Simulation summary

According to rev-vdW-DF2, an ordered monolayer of the silanetriol C6H3F5O3Si (O-H* + R-Si(OH)3 → O-Si(OH)2R* + H2O, R = pentafluorophenyl) on (0001) surface of β-Si3N4 with OH and NH coverages of 6.0 and 6.0 nm⁻² (remark: not checked against measurements; the silanes aren't cross-linked; the uncoated surface has a lower, rebuilt form; a small difference, which magnifies errors) has a ΔE per added molecule (2.00 → 4.00 molecules/nm², ΔE < 0 favorable) of -0.4 eV.
According to r2SCAN+rVV10 on rev-vdW-DF2 geometries, an ordered monolayer of the aminosilane C12H29NSi (O-H* + R-SiMe2(NMe2) → O-SiMe2R* + HNMe2, R = octyl) on hydroxylated rutile SnO2(110), with 4.7 terminal OH and 4.7 bridging OH per nm² (remark: not checked against measurements; sensitive to the slab's thickness; a small difference, which magnifies errors) has a ΔE per added molecule (2.33 → 3.11 molecules/nm², ΔE < 0 favorable) of 0.5 eV.
According to r2SCAN+rVV10 on rev-vdW-DF2 geometries, an ordered monolayer of the amine C10H6F17N (R-NH2 → RNH2*, R = 1H,1H,2H,2H-perfluorodecyl) on bare m-ZrO2(001) surface (remark: not checked against measurements; the surface may rebuild to a lower form; a small difference, which magnifies errors; at one density or more, includes a rearrangement of the surface) has a ΔE per added molecule (1.86 → 2.48 molecules/nm², ΔE < 0 favorable) of -2.8 eV and a ΔE per added molecule (2.48 → 3.73 molecules/nm², ΔE < 0 favorable) of -2.1 eV.
According to r2SCAN+rVV10 on rev-vdW-DF2 geometries, an ordered monolayer of the aminosilane C6H17NSi (O-H* + R-SiMe2(NMe2) → O-SiMe2R* + HNMe2, R = ethyl) on OH-saturated 4H-SiC(0001), each outermost Si carrying one OH (remark: not checked against measurements; on the hexagonally stacked one of this polytype's two terraces; a small difference, which magnifies errors) has a ΔE per added molecule (2.04 → 2.44 molecules/nm², ΔE < 0 favorable) of 0.9 eV and a ΔE per added molecule (2.44 → 3.05 molecules/nm², ΔE < 0 favorable) of -1.4 eV.
At the rev-vdW-DF2 level, an ordered monolayer of the carboxylic acid C9H18O2 (R-COOH → RCOO* + ½ H2, R = octyl) on bare Ru(10-10) surface (remark: not checked against measurements; a small difference, which magnifies errors) shows a ΔE per added molecule (3.49 → 4.36 molecules/nm², ΔE < 0 favorable) of -2.7 eV.
At the r2SCAN+rVV10 on rev-vdW-DF2 geometries level, an ordered monolayer of the carboxylic acid C12H24O2 (R-COOH → RCOO* + ½ H2, R = undecyl) on adsorbate-free NiAl(110) (remark: not checked against measurements; a small difference, which magnifies errors) shows a ΔE per added molecule (3.46 → 4.33 molecules/nm², ΔE < 0 favorable) of -2.6 eV.
According to rev-vdW-DF2, an ordered monolayer of the carboxylic acid C12H24O3 (R-COOH → RCOO* + ½ H2, R = 11-hydroxyundecyl) on bare Ta(110) surface (remark: not checked against measurements; a small difference, which magnifies errors; at one density or more, a carboxylate has bent over, and binds through its carbon too) has a ΔE per added molecule (3.72 → 4.35 molecules/nm², ΔE < 0 favorable) of -3.1 eV and a ΔE per added molecule (4.35 → 5.21 molecules/nm², ΔE < 0 favorable) of -3.4 eV.
According to BEEF-vdW on rev-vdW-DF2 geometries, an ordered monolayer of the alcohol C12H26O (R-OH → RO* + H*, R = dodecyl, H* on a surface anion) on clean β-Ga2O3(010) slab (remark: not checked against measurements; the uncoated surface has a lower, rebuilt form; a small difference, which magnifies errors; at one density or more, includes a rearrangement of the surface) has a ΔE per added molecule (1.46 → 2.91 molecules/nm², ΔE < 0 favorable) of -1.7 eV.
According to rev-vdW-DF2, an ordered monolayer of the phosphonic acid C18H39O3P (R-PO(OH)2 → RPO3H* + ½ H2, R = octadecyl) on bare Cu(110) surface (remark: not checked against measurements; a thicker slab binds a little more weakly; a small difference, which magnifies errors) has a ΔE per added molecule (3.19 → 3.72 molecules/nm², ΔE < 0 favorable) of -4.2 eV and a ΔE per added molecule (3.72 → 4.46 molecules/nm², ΔE < 0 favorable) of -4.1 eV.
According to optB88-vdW on rev-vdW-DF2 geometries, an ordered monolayer of the alkyne C10H18 (R-C≡CH → RCC* + ½ H2, R = octyl) on bare Ir(111) surface (remark: not checked against measurements; a thicker slab probably binds a little more strongly; a small difference, which magnifies errors) has a ΔE per added molecule (3.93 → 4.49 molecules/nm², ΔE < 0 favorable) of -2.1 eV and a ΔE per added molecule (4.49 → 5.24 molecules/nm², ΔE < 0 favorable) of -0.8 eV.
According to r2SCAN+rVV10 on rev-vdW-DF2 geometries, an ordered monolayer of the phosphonic acid C2H7O3P (R-PO(OH)2 → RPO3H* + ½ H2, R = ethyl) on bare Ag(111) surface (remark: not checked against measurements; a small difference, which magnifies errors) has a ΔE per added molecule (3.47 → 3.97 molecules/nm², ΔE < 0 favorable) of -1.9 eV and a ΔE per added molecule (3.97 → 4.63 molecules/nm², ΔE < 0 favorable) of -0.9 eV.
According to r2SCAN+rVV10 on rev-vdW-DF2 geometries, an ordered monolayer of the carboxylic acid C7H6O2 (R-COOH → RCOO* + H*, R = phenyl, H* on a surface anion) on adsorbate-free GaN(10-10) (remark: not checked against measurements; a small difference, which magnifies errors) has a ΔE per added molecule (2.43 → 3.04 molecules/nm², ΔE < 0 favorable) of -4.2 eV and a ΔE per added molecule (3.04 → 4.06 molecules/nm², ΔE < 0 favorable) of -2.7 eV.